Simulation summary

| compound | symmetry | system | method | result |
|---|---|---|---|---|
| rhombohedral K3Ag3Bi2 intermetallic | R-3m, No. 166 | H_i | r2SCAN, against HSE06's band edges | defect's donor level, below the conduction-band bottom 0.58 eV; defect's acceptor level, above the valence-band top 0.95 eV; defect's deepest level, from the nearer band edge 0.58 eV; formation energy of interstitial H⁺ at the valence-band top 0.75 eV |
| (11-20) rhombohedral ScRhZrRuTe2 surface | R3m, No. 160 | - | r²SCAN | adsorption energy of whole CH4 in r2SCAN -0.28 eV |